Simulation summary

Ta4MoSSe9 (R3m)
functional: BEEF-vdW
electronic density of states near the Fermi level (within about 0.4 eV): 0.536 states/eV per atom

NiAl (Pmmn)
functional: r2SCAN-L
electronic density of states near the Fermi level (within about 0.4 eV): 0.457 states/eV per atom

NbMo2Si3C6 (P3m1)
functional: r²SCAN
electronic density of states near the Fermi level (within about 0.4 eV): 0.334 states/eV per atom

Zr₃PtPdNiAl₃ (P-62m)
functional: TPSS
electronic density of states near the Fermi level (within about 0.4 eV): 0.503 states/eV per atom

SrNiPdInSi (Pma2)
functional: HLE17
electronic density of states near the Fermi level (within about 0.4 eV): 0.541 states/eV per atom

FeBi₂ (I4/mcm), moments aligned in the same direction
functional: OFR2
electronic density of states near the Fermi level (within about 0.4 eV): 0.774 states/eV per atom
spin polarization P close to the Fermi level: -54.43 %
highest spin moment of any atom: 2.553 μB

Ca₂Bi₂S₇ (Imma)
functional: r²SCAN
remark: doubtful
electronic density of states near the Fermi level (within about 0.4 eV): 0.220 states/eV per atom

Hf₃Zr₂Se₇Te₃ (P3m1)
functional: r2SCAN+rVV10
electronic density of states near the Fermi level (within about 0.4 eV): 0.182 states/eV per atom

Ge₃Bi₂Te₆ (R3m), -0.75% strain applied along the [11-20] axis
functional: rev-vdW-DF2
electronic density of states near the Fermi level (within about 0.4 eV): 0.231 states/eV per atom

AuAg2Sn3 (P63/mmc)
functional: MS2
electronic density of states near the Fermi level (within about 0.4 eV): 0.355 states/eV per atom

C₂₀H₁₂N₄NiS₈ (P-1), 1 GPa
functional: LDA
electronic density of states near the Fermi level (within about 0.4 eV): 0.108 states/eV per atom
spin polarization P close to the Fermi level: -0.67 %
highest spin moment of any atom: 0.072 μB

UAuSb₂ (P4/nmm), biaxially strained by +3% in the (001) plane
functional: HSE
electronic density of states near the Fermi level (within about 0.4 eV): 0.474 states/eV per atom

Y₂CoIn₈ (P4/mmm)
functional: GAM
electronic density of states near the Fermi level (within about 0.4 eV): 0.457 states/eV per atom

Fe₂Cu₃Ge (P6₃/mmc)
functional: rev-vdW-DF2
electronic density of states near the Fermi level (within about 0.4 eV): 0.625 states/eV per atom
spin polarization P close to the Fermi level: -47.64 %
highest spin moment of any atom: 2.543 μB

Ti₃NbAl₁₂ (Im-3m)
functional: WC
electronic density of states near the Fermi level (within about 0.4 eV): 0.585 states/eV per atom

YFeCd₅ (P4/mmm), biaxially strained by -1.6% in the (110) plane
functional: r²SCAN
remark: not the ground state
electronic density of states near the Fermi level (within about 0.4 eV): 0.593 states/eV per atom
highest spin moment of any atom: 2.846 μB

Pd₈Mn (I4/mmm), ferromagnetic (110) sheets with alternating magnetization
functional: r²SCAN
electronic density of states near the Fermi level (within about 0.4 eV): 1.090 states/eV per atom
highest spin moment of any atom: 4.126 μB

GdCu₂O₄ (I4₁/a)
functional: PBEsol+SOC
electronic density of states near the Fermi level (within about 0.4 eV): 0.402 states/eV per atom
highest spin moment of any atom: 6.757 μB
highest atom-resolved orbital moment m_L in absolute value: 0.017 μB

In₅AlN₄P₂ (P3m1)
functional: WC
electronic density of states near the Fermi level (within about 0.4 eV): 0.094 states/eV per atom

Y₆Rh₂Al₅SnGe₄ (Amm2)
functional: r2SCAN-L
electronic density of states near the Fermi level (within about 0.4 eV): 0.374 states/eV per atom

Si₉C₇ (R3m), 2 GPa
functional: r2SCAN+rVV10
remark: doubtful
electronic density of states near the Fermi level (within about 0.4 eV): 0.211 states/eV per atom

Sn8Ge7Si (P3m1), +1% biaxial strain in the (11-20) plane
functional: r²SCAN
electronic density of states near the Fermi level (within about 0.4 eV): 0.119 states/eV per atom
energy difference ΔE with respect to the unstrained lattice: 1.828 meV atom⁻¹
mean in-plane stress (negative in compression): 1.102 GPa

Ni₂Au₃CuSn₆ (P-31m)
functional: MS2
remark: doubtful: the average over energy may be far from the value at the Fermi level itself, and can even change the other way
electronic density of states near the Fermi level (within about 0.4 eV): 0.389 states/eV per atom

Cu₄In₃Bi (Pmm2)
functional: optB86b-vdW
electronic density of states near the Fermi level (within about 0.4 eV): 0.379 states/eV per atom